Compound, Space group, System, Functional, Remark, Defect formation enthalpy ΔHf [eV]
RbCsTeSe, #156, "Se_Te⁰ center, 36-site supercell, all Δμ = 0 relative to the elemental phases", AM05, doubtful: it includes the strain energy of another functional's geometry, -0.21
Sc4PdCu2Ga, R-3m, "neutral Ga-on-Sc antisite (8-fold site), 32-atom cell, from the pure elements", DFT-PBEsol, -, 0.67
Mo₂W₂GeSi₇, #99, "W_Mo⁰ center (next to 1 Ge and 9 Si), 48-site supercell, all Δμ = 0 relative to the elemental phases", DFT-r2SCAN, -, 0.50
AuAg₃S₂, #15, "v_Ag⁰ center (12-fold site), 24-site supercell, all Δμ = 0 relative to the elemental phases", SevenNet-l3i5 (machine-learned potential), -, -0.01
InHgCuTe₃, #8, "Cu_Te⁰ center (next to 1 Cu, 1 Hg and 2 In), 36-site supercell, all Δμ = 0 relative to the elemental phases", DFT-HSE06, doubtful: it includes the strain energy of another functional's geometry, 3.09
Cd₆SSe₂Te₃, #25, "Cuᵢ⁰ center, 24-site supercell, all Δμ = 0 relative to the elemental phases", PET-OMat-S (machine-learned potential), -, 1.25
Zn₂Au₂Ba₃As₄, #164, "v_Ba⁰ center (next to 6 As and 6 Au), 33-site supercell, all Δμ = 0 relative to the elemental phases", optPBE-vdW, doubtful: it includes the strain energy of another functional's geometry, 3.74
GaAuCa₂, #225, "Gaᵢ⁰ center, 32-site supercell, all Δμ = 0 relative to the elemental phases", PET-MAD-S 1.6 (machine-learned potential), -, 0.11
SbVO₄, #109, "Va_O⁰ center (next to 1 Sb and 2 V), 24-site supercell, all Δμ = 0 relative to the elemental phases", DFT-HSE06, doubtful: it includes the strain energy of another functional's geometry, 3.85
Ru₂NbZr, #225, "v_Zr⁰ center, 32-site supercell, all Δμ = 0 relative to the elemental phases", SevenNet-l3i5 (machine-learned potential), -, 2.20
SrZn3Ga2, P6/mmm, "neutral Sr vacancy, 36-atom cell, from the pure elements", DFT-r2SCAN, doubtful, 2.17
In5AlP4Sb2, Pmm2, "neutral Sb-on-In antisite (next to 3 P and 1 Sb), 24-atom cell, from the pure elements", DFT-HSE06, doubtful: it includes the strain energy of another functional's geometry, 2.23
ZnAg₁₄Au, #38, "Hᵢ⁰ center, 32-site supercell, all Δμ = 0 relative to the elemental phases", DFT-PBEsol, -, 0.52
LaPt3Sn, P4mm, "neutral Pt vacancy (10-fold site), 30-atom cell, from the pure elements", PET-OMat-S (machine-learned potential), -, 1.32
Mo₄Hf₂CN₅, #5, "Mo_Hf⁰ center, 36-site supercell, all Δμ = 0 relative to the elemental phases", DFT-r2SCAN, doubtful, 1.67
Ga₄BAs₄Sb, #160, "v_B⁰ center, 40-site supercell, all Δμ = 0 relative to the elemental phases", vdW-DF2, -, -0.92
Au₉Ti, #12, "v_Au⁰ center (site 2 of 5), 30-atom supercell, Au-rich conditions", DFT-HSE06, doubtful: it includes the strain energy of another functional's geometry, 0.68
ThMg₂, #227, "Bᵢ⁰ center, 24-atom supercell, Mg-rich conditions", r2SCAN+SOC, doubtful: it includes the strain energy of another functional's geometry, 1.10
Sn₃SrCs₄Se₉, #146, "Oᵢ⁰ center, 34-site supercell, all Δμ = 0 relative to the elemental phases", SevenNet-l3i5+D3(BJ) (machine-learned potential), -, -0.56
ZnLa₂Ca, #71, "La_Zn⁰ center, 36-site supercell, all Δμ = 0 relative to the elemental phases", DFT-PBEsol, -, 1.15
SrO₄Cl₂, -, "v_Sr⁰ center in a sheet, 28-site supercell, all Δμ = 0 relative to the elemental phases", MS0, -, 9.08
Ga₂NAs, #8, "v_Ga⁰ center (next to 1 N), 32-site supercell, all Δμ = 0 relative to the elemental phases", DFT-r2SCAN, -, 1.82
ZnPd₂Sr, #12, "Pd_Sr⁰ center (20-fold site), 36-site supercell, all Δμ = 0 relative to the elemental phases", vdW-DF2, doubtful: it includes the strain energy of another functional's geometry, 0.61
In₃Hf₅, #193, "v_In⁰ center, 32-atom supercell, In-rich conditions", DFT-PBEsol, -, 2.89